First-principles data

According to GGA-PBEsol, a neutral copper vacancy defect (Vac_Cu) in Y2ScNiCu2Al3 (Amm2) (supercell of 36 atoms) has a density of states within about 0.4 eV of the Fermi level of 0.737 states/eV per atom.
At the HSE level, the (10-10) facet of YCu3Ga2 (P63/mmc) (7.1 Å thick) shows a computed band gap of 0.00 eV.
According to r²SCAN, LiZn2AlO4 (I-42m) has a computed widest gap near the Fermi level of 3.085 eV and a computed gap between filled and empty levels of 3.085 eV.
According to SOGGA, a neutral H interstitial in Sc3SiS2 (Immm) (30-atom cell, from the pure elements) (remark: doubtful: it includes the strain energy of another functional's geometry) has a formation energy of 0.20 eV.
According to HSE, the (110) facet of YZr4Ru5 (P4/mmm) (9.2 Å thick) has a density of states within about 0.2 eV of the Fermi level of 0.668 states/eV per atom.
At the r²SCAN level, iron on the iridium site (Fe_Ir) in Cu3Au-type TaIr3 (1-in-24 replacement) shows a substitution energy of 1.45 eV.
According to SCAN+rVV10, the (11-20) facet of LuTeH (P-6m2) (3.9 Å thick) has an electron affinity of 4.88 eV.
According to r2SCAN+D3(BJ), a neutral beryllium vacancy defect (Vac_Be) (site 1 of 2) in Be2H3BO5 (P1) (relative to the pure elements, supercell of 33 atoms) has a formation energy of 10.32 eV.
According to r2SCAN+D3(BJ), the (100) facet of Sr2CuGe2O7 (P-421m) (8.3 Å thick) has a magnetic moment of 0.08 μB/atom.
At the GGA-PBEsol level, a neutral zinc-on-gold antisite (Zn_Au) (site 2 of 3) in Ba2Au4ZnGe3 (P-4m2) (supercell of 30 atoms) shows a density of states within about 0.4 eV of the Fermi level of 0.428 states/eV per atom.
According to WC, SrMg2Rh2 (P4/mbm) has a density of states within about 0.2 eV of the Fermi level of 0.347 states/eV per atom.
At the vdW-DF level, the (100) facet of IrCu (C2/m) (10.7 Å thick) shows a density of states within about 0.2 eV of the Fermi level of 1.247 states/eV per atom.
At the GGA-PBEsol level, phosphorus on the oxygen site (P_O) (site 1 of 3) in WAlO4 (C2/m) (4.17% P doping) shows a lattice constant a of 9.284 Å, a lattice constant b of 5.751 Å, a lattice constant c of 4.642 Å, a mean distance from the doped site to its 3 nearest neighbours of 2.204 Å and a change in volume per atom of 3.967 %.
At the EV93 level, the (010) facet of arsenopyrite-type FeAsSe (8.7 Å thick) shows a work function of 4.21 eV.
At the PBEsol+U level, UPO4Cl (Cmcm) shows a largest spin moment on one atom of 1.656 μB.
At the r²SCAN level, cadmium on the scandium site (Cd_Sc) (site 2 of 4) in Sr3Sc4O9 (R3) (1-in-8 replacement) shows a substitution energy of 8.12 eV.
According to GGA-PBEsol, Sc2Rh3Sn2 (R3m) has a density of states within about 0.4 eV of the Fermi level of 0.438 states/eV per atom.
According to DFT-LDA, sodium on the calcium site (Na_Ca) in Ca2Ir3O8 (R-3m) (1-in-4 replacement) has a density of states within about 0.4 eV of the Fermi level of 0.621 states/eV per atom.
At the DD-RSH-CAM level, Li2ZnSiS4 (C2) shows a computed band gap of 5.10 eV. As measured, Li2ZnSiS4 (orthorhombic) has a band gap of 3.9 eV.
At the HSE level, the (001) facet of ScPdIn2 (Cmcm) (10.9 Å thick) (remark: doubtful: it includes the strain energy of another functional's geometry) shows a surface energy of 1.33 J/m2.
According to DFT-LDA, the (100) surface of MgCd4Se5 (I-4) (19.1 Å film) has a computed band gap of 0.37 eV.
At the PET-OMat-S (machine-learned potential) level, ScNbP (Pnma) shows a shear modulus (Hill average) of 80.69 GPa, a Young's modulus (Hill average) of 202.8 GPa, a Poisson's ratio (Hill average) of 0.257, a longitudinal speed of sound in a polycrystal of 6.742 km/s, a transverse speed of sound in a polycrystal of 3.856 km/s and an elastic Debye temperature of 493.9 K.
According to r²SCAN, a neutral Ca interstitial in Ca2AlO4 (I4/mmm) (35-atom cell) has a largest shift of a host atom of 0.519 Å.
At the HSE level, As substituting for Si in Ta4SiSe8 (F-43m) (1 in 4) shows a density of states within about 0.4 eV of the Fermi level of 0.442 states/eV per atom.